First-principles data

Calculations on tetragonal InTlHf₂Sc₄ in P4/mmm (superlattice with 2/2 periodicity) with DFT (r2SCAN) yield an E_f of -0.23 eV/atom.